We ran r2SCAN+rVV10 on orthorhombic Li₃TlGa₂O₆ in No. 36 and found that its ΔE vs. competing phases is 28 meV/atom.